{"compound": "HCOO overlayer on Cu(111)", "system": "supercell area of 0.9 nm²", "method": "optB88-vdW//rev-vdW-DF2", "average formation energy ΔE_form per adsorbed species at 7.8 adsorbates/nm², with gaseous H2O, CH4 and H2 as references [eV]": 1.33, "average formation energy ΔE_form per adsorbed species at 8.9 adsorbates/nm², with gaseous H2O, CH4 and H2 as references [eV]": 1.55, "average formation energy ΔE_form per adsorbed species at 10.0 adsorbates/nm², with gaseous H2O, CH4 and H2 as references [eV]": 1.76}
{"compound": "2H-tungsten(IV) sulfide", "space_group": "P6_3/mmc, #194", "system": "Cl–N complex (ClS–NS), 2H stacking, cell parameters taken from experiment, defect charge 0", "method": "r²SCAN", "q_Bader(W) averaged over 3 atoms 1.8 Å from the defect center [e]": 1.54, "q_Bader(S) averaged over 5 atoms 3.3 Å from the defect center [e]": -0.70, "q_Bader(S) averaged over 6 atoms 3.7 Å from the defect center [e]": -0.68, "q_Bader(W) averaged over 5 atoms 4.8 Å from the defect center [e]": 1.36}
{"compound": "Ta-site Mg in amorphous Ru50Ta50", "system": "mean of the per-site values", "method": "RPBE on r2SCAN geometries", "remark": "the same calculation in r2SCAN missed its lab check; a learned potential made the glass; only 2 sites gave a value; sites were chosen for an easy hop of the host's atom", "vacancy-assisted diffusion activation energy measured from the Ta self-diffusion value (difference of migration barriers, less the binding to the vacancy) [eV]": -0.66}
{"compound": "C6H6/Ir(111)", "method": "r2SCAN+rVV10//rev-vdW-DF2", "remark": "the same calculation in rev-vdW-DF2 missed its lab check", "adsorption energy (negative values indicate binding) [eV]": -2.73, "formation energy ΔEf with respect to gaseous CH4 and H2 [eV]": 4.54}
{"compound": "RuAl (ruthenium monoaluminide)", "space_group": "Pm-3m, #221", "system": "Nb dopant on a Ru site (NbRu)", "method": "GGA-PBEsol", "remark": "not checked against measurements", "formation energy relative to the most stable Nb site in the extreme Ru-rich limit, where a native defect has zero formation energy [eV]": 3.00, "formation energy relative to the most stable Nb site in the extreme Al-rich limit, where a native defect has zero formation energy [eV]": 0.73, "relative formation energy of Nb (most stable site = 0) at chemical potentials midway between the two limits [eV]": 1.86}
{"compound": "Si(100)-(2×1), with one H on each dimer atom", "system": "surface Si atom (bonded to H and 2 Si, and to Ge of the adsorbate; level with the adsorbate-free surface's top heavy atom) beside reacted GeCl4 (split into Cl3Ge (on Si) and Cl (on Si)), coverage 0.85 per nm²", "method": "HSE06 ΔSCF on r2SCAN+rVV10 geometries", "remark": "its lab check passed, but had no case like this; other products may be lower", "Si 2p3/2 XPS binding energy referred to the vacuum level of the surface before adsorption and calibrated to a single measured peak [eV]": 104.46, "Si 2p3/2 core-level shift with respect to the substrate line [eV]": 0.55}
{"compound": "lacunar spinel GaSe8Ta4", "system": "structure optimized with r2SCAN", "method": "PBEsol + Boltzmann transport with a constant mean free path", "remark": "the same calculation in r2SCAN missed its lab check", "apparent Hall density at T = 295 K based on the magnitude of the average RH [×10²² cm⁻³]": 0.556, "Hall mobility μH at 295 K per nanometer of mean free path [cm2/V·s]": 2.31}
{"compound": "amorphous InGaZnO4 of low density (4.75 g/cm³)", "system": "O atom (of a hydroxyl; neighbours Ga at 1.81 Å (which has 4 O), Zn at 1.96 Å (4 O); H at 1.034 Å; 1.03 Å from the defect) at interstitial H (charge +1; as a hydroxyl; nearest metals Ga at 2.2 Å, Zn at 2.3 Å, Zn at 2.4 Å, In at 3.1 Å and Ga at 3.1 Å)", "method": "HSE06 on r2SCAN geometries", "remark": "such values missed their lab check; a learned potential made the glass; includes a lasting rearrangement of the glass", "NQCC C_Q for ¹⁷O [MHz]": 5.14, "electric field gradient asymmetry parameter": 0.25}
{"compound": "β-Si3N4(0001) with 6.0 NH2 and 6.0 NH per nm²", "system": "surface N atom (bonded to 2 H and Si, and to Nb of the adsorbate; donating an H bond to N; 0.1 Å above the adsorbate-free surface's top heavy atom) beside intact adsorbed NbCl5, coverage 0.67 per nm²", "method": "r2SCAN ΔSCF on r2SCAN+rVV10 geometries", "remark": "its lab check passed, but had no case like this", "N 1s XPS binding energy referred to the vacuum level of the surface before adsorption and calibrated to a single measured peak [eV]": 402.71, "N 1s core-level shift with respect to the substrate line [eV]": 2.29, "N 1s XPS shift due to initial-state effects, measured from the substrate's own peak [eV]": 1.96, "N 1s core-level shift from the substrate line (final-state part only) [eV]": 0.33}
{"compound": "clean (110) surface of molybdenum", "system": "tricarbonyl(trimethylenemethane)ruthenium adsorbed on a full inhibitor layer of butanethiol (bound by BuSH → C4H9S* + ½ H2; 5.9 per nm²), less one molecule per cell,, surface cell area 1.54 nm²", "method": "optB88-vdW//r2SCAN+rVV10", "remark": "not checked against measurements", "energy of molecular adsorption, with negative values meaning bound [eV]": -0.56}
{"compound": "N_O in amorphous In-Ga-Zn-O (In:Ga:Zn = 1:2:1)", "system": "in place of an O atom that was bonded to Ga at 1.84 and 1.87 Å and Zn at 2.33 Å, Fermi level at the bottom of the conduction band, with 1/2 N2 and 1/2 O2 as references", "method": "r²SCAN", "remark": "a learned potential made the glass; not checked against measurements, and a related check on crystals missed; one site in one model", "energy of formation for charge state +1 [eV]": 5.44, "energy of formation for charge state -1 [eV]": 3.96}
{"compound": "SiO2(101)-supported Cu_6 (α-cristobalite phase, 2.4 –OSiMe3 and 2.4 –OH per nm² of surface)", "system": "lowest-energy isomer identified, without surface reaction", "method": "r2SCAN+rVV10", "remark": "this method missed its lab check; may include a change of the surface itself; an atom lies within the surface", "E/atom above the bulk metal [eV]": 1.72, "binding energy per atom relative to free atoms (positive = bound) [eV]": 2.42, "fragmentation energy into adsorbed clusters of 4 and 2 atoms [eV]": 1.75, "fragmentation energy into adsorbed clusters of 3 and 3 atoms [eV]": 2.84}
{"compound": "Mn + Br system (two neutral atoms in free space)", "system": "lowest-energy electronic solution found, interaction potential in units of the bare nucleus–nucleus Coulomb energy", "method": "scalar-relativistic r2SCAN", "remark": "not checked against measurements", "screening function of the repulsive pair potential at 0.6 Å": 0.0384, "screening function of the repulsive pair potential at 0.7 Å": 0.0268, "screening function of the repulsive pair potential at 0.8 Å": 0.0186, "screening function of the repulsive pair potential at 0.9 Å": 0.0128, "screening function of the repulsive pair potential at 1 Å": 0.00881, "screening function of the repulsive pair potential at 1.1 Å": 0.00616}
{"compound": "gas-phase reaction W2Br10 → 2 WBr5", "method": "RPBE//PBE0-D3(BJ)", "remark": "not checked against measurements; spin-orbit coupling is treated only roughly; a ground state's spin is unsure", "enthalpy of dissociation at 298 K [kJ mol⁻¹]": -27.4}
{"compound": "a-HfO2 (6.7 OH/nm²)", "system": "reaction O-[C3H9Si]* + HfCp2Me2 → O-Hf(C5H5)2Me* + [C3H9Si]Me (HfCp2Me2 = bis(cyclopentadienyl)dimethylhafnium) at a full inhibitor layer of (dimethylamino)trimethylsilane (bound by SiMe3(NMe2) + H* → SiC3H9* + C2H7N; 2.5 per nm²), less one molecule per cell,, surface cell area 1.19 nm²", "method": "r2SCAN+rVV10", "remark": "an unconfirmed saddle; one patch of a glass that a learned potential made", "r‡(Si–C) for the reacting atoms [Å]": 2.47, "r‡(Hf–O) for the reacting atoms [Å]": 2.34, "r‡(Si–O) for the reacting atoms [Å]": 1.75, "r‡(Hf–C) for the reacting atoms [Å]": 2.44}
{"compound": "AlN(10-10) with 1 ML NH2 atop surface Al and 1 ML H atop surface N (one per site)", "system": "band of the N-H stretch of hydrogen-bonded NH bonded to three Al (one mode per cell) at the reacting site after the step N-H* + MoO2Cl2 → N-MoO2Cl* + HCl, 0.9 nm² surface cell", "method": "rev-vdW-DF2", "remark": "the product may have lower forms", "harmonic frequency [1/cm]": 3088}
{"compound": "Cl-covered Ge(111)", "system": "reaction SiH2Cl2(g) + Cl* → H* + SiHCl3(g) (exchange with a surface group; the two bonds swap partners) at a surface Ge atom, 1.25 nm² cell", "method": "transition-state theory on HSE06-D3(BJ)//r2SCAN+rVV10 with a ωB97M-V cluster correction", "remark": "not checked against measurements", "log10 r (r in s⁻¹ per free site), from the gas phase at 1 Torr and 300 °C": -15.5, "log10 r (r in s⁻¹ per free site), from the gas phase at 1 Torr and 400 °C": -13.0, "log10 r (r in s⁻¹ per free site), from the gas phase at 1 Torr and 500 °C": -11.2, "log₁₀ of the first-order rate constant for reaction from the adsorbed state, in s⁻¹, at 300 °C": -7.0, "log₁₀ of the first-order rate constant for reaction from the adsorbed state, in s⁻¹, at 400 °C": -4.3, "log₁₀ of the first-order rate constant for reaction from the adsorbed state, in s⁻¹, at 500 °C": -2.3}
{"compound": "alpha-Al2O3", "space_group": "R-3c", "system": "S on O's site, net spin 1 μB at charge +3 and 0 μB at charge +2, in a metastable form at charge +3", "method": "DD-r2SCAN", "remark": "one charge is never the lowest (negative U); such values missed their lab check", "vertical photoluminescence energy for electron capture at charge +3 [eV]": 6.62, "Franck-Condon photoionization energy for hole release from charge +3 [eV]": 3.53}
{"compound": "CH3CH(CH2)OH(a) → CH3C(CH2)OH(a) + H(a) on the Ni(111) facet", "method": "rev-vdW-DF2", "remark": "not checked against measurements", "reaction energy relative to isolated adsorbed species, without coadsorbate interactions [eV]": -0.41}
{"compound": "a (111) superlattice of perovskite SrTiO3 and SrZrO3", "system": "1 and 3 cation planes in turn, stress-free, space group P21/c", "method": "HSE06 on r2SCAN+rVV10 geometries", "remark": "not checked against measurements", "calculated bandgap [eV]": 4.6}
{"compound": "dissociative attachment process e + SbF2Cl → Cl⁻ + SbF2 in the gas phase", "method": "CCSD(T)//ωB97X-D3(BJ)", "remark": "not checked against measurements", "thermodynamic threshold (T = 0 K) [eV]": 0.10}
{"compound": "clean Si(001)-2×1, with its top layer of Ge", "system": "reaction As (adatom) + Ge (top layer) → As (top layer) + Ge (adatom) (incorporation of an adatom), 2.36 nm² cell", "method": "r2SCAN+rVV10", "remark": "not checked against measurements", "energy change on incorporation (negative if favorable) [eV]": -0.53}
{"compound": "OSG (SiCOH) with two methyl groups per three Si atoms (modeled as Si27C18O45H54)", "system": "reaction Si-CH3 + H2O → Si-OH + CH4 of one molecule with one Si-CH3 bond, 3-bond average, typical sites", "method": "r2SCAN on r2SCAN+rVV10 geometries", "remark": "barely checked against measurements; the glass is a bond-switching model; probably about 0.2 eV too low, to judge by coupled cluster on molecules", "transition-state energy relative to the gas-phase molecule and pristine glass [eV]": 1.91, "E_act with respect to the molecule's most favorable state next to the bond [eV]": 2.18}
{"compound": "H-covered Si(110) surface, apart from the reacting sites", "system": "reaction Br* + H* → HBr(g) (recombinative desorption) at two bonded surface atoms (Ge-Br and Ge-H), 1.25 nm² supercell", "method": "HSE06-D3(BJ)//r2SCAN+rVV10", "remark": "r2SCAN+rVV10 missed its lab check on barriers", "activation energy [eV]": 2.05, "reverse activation energy from the adsorbed products [eV]": 0.05, "effective energy barrier including the desorption step (largest climb from any state to any later state) [eV]": 2.40}
{"compound": "Al4LuNi", "space_group": "Cmcm, #63", "system": "r²SCAN meta-GGA geometry, axes labelled b, c, a from longest to shortest", "method": "HSE06", "ballistic conductance per unit area across the (001) plane [×10¹⁵ S/m²]": 0.495, "ballistic conductance per unit area across the (100) plane [×10¹⁵ S/m²]": 0.556, "ballistic conductance per unit area across the (010) plane [×10¹⁵ S/m²]": 0.290, "ballistic conductance per unit area across the (110) plane [×10¹⁵ S/m²]": 0.543, "ballistic conductance per unit area across the (101) plane [×10¹⁵ S/m²]": 0.549, "ballistic conductance per unit area across the (011) plane [×10¹⁵ S/m²]": 0.464}
{"compound": "4H-SiC", "space_group": "P63mc", "system": "As on Si's site next to O on C's site, 4H polytype, charge +2, spin 1/2, on the hexagonal site of C and the quasi-cubic site of Si, about Cs symmetry, nucleus: Si with 4 C at 1.86 to 1.89 Å, 2.97 Å from the atom with the most spin, mean of 2 alike", "method": "r2SCAN on HSE06 geometries", "remark": "the isotropic part lacks core polarization", "²⁹Si Fermi contact term [MHz]": -31.2, "²⁹Si anisotropic hyperfine parameter b (with A∥ = a + 2b) [MHz]": -3.37}
{"compound": "amorphous In-Ga-O with In:Ga = 1:5", "system": "Ga atom (bonded to 4 O; to 5 O without the defect; 3.12 Å from the defect) at interstitial H (charge -1; as a hydroxyl; nearest metals Ga at 2.5 Å, In at 2.6 Å, Ga at 2.7 Å, Ga at 3.0 Å and Ga at 3.1 Å)", "method": "r²SCAN", "remark": "such values missed their lab check; a learned potential made the glass; metals trap two of the electrons, and in HSE06 such forms are almost never as stable as charge +1; the sign means little, as η is near 1", "⁷¹Ga QCC (C_Q) [MHz]": -25.0, "electric field gradient asymmetry parameter": 0.98}
{"compound": "clean (0001) surface of ruthenium", "system": "reaction Ru(acac)2(CO)2 → C12H13O6Ru* + H* (by C-H scission; Ru(acac)2(CO)2 = bis(acetylacetonato)dicarbonylruthenium), lateral cell area 1.57 nm², under 10 Pa of gas", "method": "transition-state theory on optB88-vdW//r2SCAN+rVV10", "remark": "r2SCAN+rVV10 missed its lab check on sticking probabilities; with estimated vibrations", "log10 of the backward rate constant (s⁻¹) at 250 °C": 3.4, "log10 of the probability of reaction per gas-surface collision at 250 °C": 0.0}
{"compound": "dissociative ionization of gas-phase SOBr by electron impact to give SO⁺ + Br + 2e⁻", "method": "r2SCAN-D4//ωB97X-D3(BJ)", "remark": "not checked against measurements", "thermodynamic threshold (T = 0 K) [eV]": 12.54}
{"compound": "fully strained (unrelaxed in-plane) epitaxial Fe layer on Ag(110)", "method": "r2SCAN+rVV10", "remark": "this method missed its lab check on wetting", "film growth energy per atom for ML 1 with unstrained bulk metal as the reference (negative sign = wetting) [eV]": 1.45, "first-monolayer wetting energy per unit area relative to the bulk metal (negative = wetting) [J/m2]": 1.98, "per-atom atomization energy of the first adsorbed monolayer, to free atoms and the bare substrate [eV]": 3.43, "E_buried − E_overlayer per film atom, for the first monolayer under the top substrate layer [eV]": -0.21}
{"compound": "amorphous In-Ga-O with In:Ga = 1:1", "system": "O atom (bonded to 2 In and 1 Ga; 2.35 Å from the defect) at an O vacancy (charge 0; the missing O was bonded to 1 In and 3 Ga; nearest metals In at 1.5 Å, Ga at 1.6 Å, Ga at 2.7 Å, Ga at 2.7 Å and Ga at 3.1 Å)", "method": "r²SCAN", "remark": "not checked against measurements; a learned potential made the glass; includes a lasting rearrangement of the glass; with the core hole its sign may differ", "initial-state oxygen 1s core-electron binding energy minus its mean value in the film without defects [eV]": -0.15, "O 1s binding energy shift in the initial-state approximation, relative to the same atom without the defect [eV]": 0.14}
{"compound": "hydroxylated (0001) surface of wurtzite ZnO with 5.6 bridging OH groups per nm²", "system": "surface Zn atom (bonded to 3 O, and to O of the adsorbate; 1.3 Å below the adsorbate-free surface's top heavy atom; Zn-O 1.96 to 2.00 Å, Zn-adsorbate O 1.93 Å) beside intact adsorbed acetic acid, θ = 0.92 nm⁻²", "method": "PBEsol ΔSCF on r2SCAN+rVV10 geometries", "remark": "the slab has an unscreened polarization field; the slab's own field lowers the top's lines by roughly 0.2 eV against the substrate's; at best metastable, as a reacted form is lower; a bond of the surface opens", "Zn 2p3/2 core-level shift with respect to the substrate line [eV]": -0.18}